| Crystal | Symmetry | System | Theory | Result |
|---|---|---|---|---|
| Mo2 Te8 Ti1 W1 | Imm2, No. 44 | -1.2% uniaxial strain along [010] | optPBE-vdW | density of states within about 0.4 eV of the Fermi level 0.431 states/eV per atom |
| TaNbMn | Imma | no spin | WC | density of states within about 0.4 eV of the Fermi level 1.073 states/eV per atom |
| Mg4Cd2STe5 | P3m1 | - | LDA | density of states within about 0.4 eV of the Fermi level 0.204 states/eV per atom |
| S4 Se2 Sn2 W1 | P-1, No. 2 | C2/m order | TM | density of states within about 0.4 eV of the Fermi level 0.422 states/eV per atom |
| Co1 Pd12 Sn3 | P4/mmm, No. 123 | - | optPBE-vdW | density of states within about 0.4 eV of the Fermi level 0.714 states/eV per atom; spin polarisation near the Fermi level -21.74 %; largest spin moment on one atom 2.089 μB |
| Bi1 C2 Pb3 Y8 | Amm2, No. 38 | +0.8% biaxial strain in the (001) plane | HSE06 | density of states within about 0.4 eV of the Fermi level 0.383 states/eV per atom |
| Ni2 Np1 Pb2 | I4/mmm, No. 139 | - | HLE17 | density of states within about 0.4 eV of the Fermi level 1.063 states/eV per atom; largest spin moment on one atom 4.539 μB |
| Mo3 S7 Se1 V1 | Cm, No. 8 | -3% uniaxial strain along [001] | r2SCAN+D3(BJ) | density of states within about 0.4 eV of the Fermi level 0.302 states/eV per atom; energy relative to the unstrained cell 10.74 meV/atom; uniaxial stress, positive in tension -6.447 GPa |
| CaNi3CuB | P6/mmm | - | LDA | density of states within about 0.4 eV of the Fermi level 0.372 states/eV per atom |
| V8CrW3 | C2/m | - | PBEsol | density of states within about 0.4 eV of the Fermi level 1.167 states/eV per atom |
| Ge1 Li1 Pd1 Sc1 | P-43m, No. 215 | -1.5% biaxial strain in the (111) plane, other dimensions held | PBEsol | density of states within about 0.4 eV of the Fermi level 0.457 states/eV per atom; energy relative to the unstrained cell 5.064 meV/atom; mean in-plane stress, positive in tension -3.390 GPa |
| Co6 Ge2 Ni1 Si2 | P3m1, No. 156 | - | HSE06 | density of states within about 0.4 eV of the Fermi level 0.264 states/eV per atom; spin polarisation near the Fermi level -22.00 %; largest spin moment on one atom 2.158 μB |
| In2GaAs3 | C2/m | - | r2SCAN-L | density of states within about 0.4 eV of the Fermi level 0.310 states/eV per atom |
| HfPd6Al | Amm2 | - | r2SCAN | density of states within about 0.4 eV of the Fermi level 0.434 states/eV per atom; energy relative to the P4/mmm order 10.81 meV/atom |
| In3 N2 Sb1 | P31m, No. 157 | +1% uniaxial strain along [0001] | HSE06 | density of states within about 0.4 eV of the Fermi level 0.157 states/eV per atom |
| Au1 In5 Pd3 Sn3 | Cm, No. 8 | - | HSE06 | density of states within about 0.4 eV of the Fermi level 0.301 states/eV per atom |